Calculated properties

| crystal | space group | system | functional | electronic density of states near the Fermi level (within about 0.2 eV) [states/eV per atom] | energy relative to the unstrained structure [meV atom⁻¹] | mean in-plane stress (negative in compression) [GPa] |
|---|---|---|---|---|---|---|
| Mo8Cr | I4/mmm | -2% biaxial strain in the (001) plane | r2SCAN+rVV10 | 0.577 | 22.97 | -12.43 |